GGA-PBEsol predicts that monoclinic lithium niobate in C2/m ((001) in-plane biaxial strain of -0.5%) has an electron effective mass m* of 1.31 m_0. GGA-PBE predicts that triclinic ordered Hf0.25Zr0.75S2 in P1 has an electron effective mass m* of 0.66 m_0. optB88-vdW predicts that Ga2AlN3 in Immm (+1% uniaxial strain along [001]) (remark: doubtful) has an electron effective mass m* of 0.28 m_0. WC gives orthorhombic ordered Ba0.5Sr0.5PbO3 in Imm2 an electron effective mass m* of 0.44 m_0. GGA-PBE predicts that scheelite-type silver pertechnetate (+3% [001] uniaxial strain, lateral dimensions fixed) has an electron effective mass m* of 1.08 m_0. r²SCAN gives orthorhombic Hf3SnO8 in Pmm2 an electron effective mass m* of 0.47 m_0. rVV10 gives Ca2SnGeF8 in P4mm an electron effective mass m* of 0.72 m_0. GGA-PBE predicts that monoclinic ordered PbSnSe0.5S0.5Te in Pm (remark: doubtful: the gap is so narrow that the bands may be inverted) has an electron effective mass m* of 0.14 m_0. DFT-LDA gives CsYO2 in P4mm an electron effective mass m* of 0.81 m_0. r2SCAN+rVV10 gives orthorhombic Cr2GeO4F2 in Pnma (lattice parameters set to V2GeO4F2 values) an electron effective mass m* of 1.45 m_0. GFN1-xTB (tight binding) gives titanium dioxide-II in Pbcn (remark: doubtful) an electron effective mass m* of 4.20 m_0. Measurements on TiO2 (anatase, I41/amd) find an electron mass of 1 m_e (smallest effective mass, slightly oxygen-deficient). WC gives tetragonal ScH2F in P4/mmm an electron effective mass m* of 0.98 m_0.